Calculated properties

1. ScSe2Y (R-3m, #166): r2SCAN+D3(BJ)-ATM electronic density of states near the Fermi level (within about 0.4 eV) 0.536 states/eV per atom
2. BaSrCuO3 (C2/c): r²SCAN electronic density of states near the Fermi level (within about 0.4 eV) 0.133 states/eV per atom, mixing enthalpy with respect to Immm Ba2CuO3 and Immm Sr2CuO3 25.71 meV per atom